First-principles data

PBEsol on HSE06 geometries run on Ge, Co_Ge center, at the measured lattice, charge -2, spin 3/2, about Td symmetry, nucleus: Ge with 4 Ge at 2.44 to 2.46 Å, 10.11 Å from the atom with the most spin, mean of 12 alike finished: atomic spin population (Voronoi partitioning) = 0.009 electrons
r2SCAN on HSE06 geometries run on hexagonal La2O3 (P-3m1, no. 164), Hf_La-V_La associate, charge +1, spin 1/2, about C1 symmetry, nucleus: O with 1 O at 1.33 Å and 5 La at 2.75 to 2.95 Å, 1.33 Å from the atom with the most spin (remark: a lower, rearranged state exists) finished: atomic spin population (Voronoi partitioning) = 0.374 electrons
hybrid DFT (HSE06) run on diamond cubic Si (Fd-3m), Zn on Si's site next to interstitial Cr, charge 0, spin 2, about Cs symmetry, nucleus: Si with 4 Si at 2.33 to 2.36 Å, 4.86 Å from the atom with the most spin, mean of 2 alike finished: atomic spin population (Voronoi partitioning) = 0.007 electrons, spin-up minus spin-down s occupation in the atom's PAW sphere = 0.002 electrons, integrated p spin density inside the atomic PAW sphere = -0.001 electrons, atomic d spin population ρ_d (PAW sphere) = 0.001 electrons
PBEsol on HSE06 geometries run on 4H-SiC, vanadium at the Si position adjacent to a H interstitial defect, 4H polytype, charge 0, spin 1, on the quasi-cubic site of Si, about Cs symmetry, nucleus: Si with 4 C at 1.84 to 1.93 Å, 2.73 Å from the atom with the most spin, mean of 2 alike finished: atomic spin population (Voronoi partitioning) = 0.024 electrons
r2SCAN on HSE06 geometries run on zircon-type HfSiO4, F_O-Y_Hf associate, charge -1, spin 1/2, about Cs symmetry, nucleus: F with 1 Si at 1.95 Å, 1 Hf at 2.34 Å and 1 Y at 2.34 Å, part of the defect, 1.95 Å from the atom with the most spin (remark: this charge is never the stable one) finished: atomic spin population (Voronoi partitioning) = -0.001 electrons
DD-PBE0 on HSE06 geometries run on GaAs, Pt_Ga center, charge 0, spin 3/2, about Td symmetry, nucleus: Ga with 4 As at 2.45 to 2.46 Å, 6.92 Å from the atom with the most spin, mean of 12 alike (remark: the ground state is unsure) finished: atomic spin population (Voronoi partitioning) = 0.002 electrons
r2SCAN on HSE06 geometries run on rutile SnO2, Ga_Sn-Ga_Sn associate, charge -1, spin 1/2, about Cs symmetry, nucleus: Sn with 6 O at 2.06 to 2.08 Å, 4.68 Å from the atom with the most spin finished: atomic spin population (Voronoi partitioning) = -0.001 electrons
DD-PBE0 on HSE06 geometries run on ordered Hf0.5Zr0.5O2 (Pc, no. 7), N_O-N_O associate, polar orthorhombic phase, Hf and Zr in alternate (001) planes, charge +1, spin 1/2, on the O site with 1 Hf and 2 Zr at a mean 2.11 Å and the O site with 1 Hf and 2 Zr at a mean 2.11 Å, about C1 symmetry, nucleus: Hf with 6 O at 2.05 to 2.23 Å and 2 N at 2.16 to 2.90 Å, 2.16 Å from the atom with the most spin finished: atomic spin population (Voronoi partitioning) = 0.003 electrons
PBEsol on HSE06 geometries run on zircon-type ZrSiO4, P_Si-H_i associate, charge -1, spin 1/2, about C1 symmetry, nucleus: Si with 4 O at 1.62 to 1.63 Å, 3.01 Å from the atom with the most spin (remark: this charge is never the stable one) finished: atomic spin population (Voronoi partitioning) = 0.001 electrons
DD-PBE0 on HSE06 geometries run on MgO, B_Mg-Ti_Mg associate, charge +2, spin 1/2, about C1 symmetry, nucleus: Ti with 6 O at 1.97 to 2.15 Å, part of the defect and with the most spin finished: atomic spin population (Voronoi partitioning) = 0.896 electrons
r2SCAN on HSE06 geometries run on C (Fd-3m, no. 227), Sn_C-V_C associate, charge 0, spin 1, about D3d symmetry, nucleus: C with 4 C at 1.51 to 1.55 Å, 1.51 Å from the atom with the most spin, mean of 6 alike finished: atomic spin population (Voronoi partitioning) = -0.002 electrons
hybrid DFT (HSE06) run on alpha-quartz SiO2 (P3221), Al on Si's site next to Hf on Si's site, charge 0, spin 1/2, about C1 symmetry, nucleus: Si with 4 O at 1.60 to 1.62 Å, 4.75 Å from the atom with the most spin (remark: HSE06, which gave the structure, may spread the hole too far) finished: atomic spin population (Voronoi partitioning) = 0.000 electrons
PBEsol on HSE06 geometries run on wurtzite AlN (P63mc), Be on Al's site next to Hf on Al's site, charge -1, spin 1/2, about C1 symmetry, nucleus: Hf with 5 N at 2.00 to 2.74 Å, part of the defect and with the most spin finished: atomic spin population (Voronoi partitioning) = 0.317 electrons
r2SCAN on HSE06 geometries run on cubic Y2O3, Zn_Y center, charge +1, spin 1, on the Y site with 6 O at a mean 2.28 Å, about C2 symmetry, nucleus: Y with 6 O at 2.21 to 2.34 Å, 2.34 Å from the atom with the most spin, mean of 2 alike (remark: a lower, rearranged state exists) finished: atomic spin population (Voronoi partitioning) = -0.008 electrons
r2SCAN on HSE06 geometries run on anatase (TiO2), Y_Ti-Y_Ti associate, charge -1, spin 1/2, about C1 symmetry, nucleus: O with 3 Ti at 1.91 to 1.99 Å, 2.6 Å from the atom with the most spin finished: atomic spin population (Voronoi partitioning) = 0.056 electrons
PBEsol on HSE06 geometries run on baddeleyite (ZrO2), C_O-Si_Zr associate, charge +1, spin 1/2, on the O site with 4 Zr at a mean 2.21 Å, about C1 symmetry, nucleus: Si with 3 O at 1.64 to 1.67 Å and 1 C at 1.86 Å, part of the defect, 1.86 Å from the atom with the most spin (remark: this charge is never the stable one) finished: atomic spin population (Voronoi partitioning) = 0.029 electrons